Crystal  Symmetry  Functional  Result
Cd₂Bi₃Gd₃TeO₁₃  C2/m  DFT-r2SCAN  E_form -2.1 eV per atom
Hf₂CaGeO₇  Cmcm  DFT-r2SCAN  density ρ 7.75 g/cm^3; decomposition energy (negative if stable) -12 meV per atom; cohesive energy Ec 6.74 eV per atom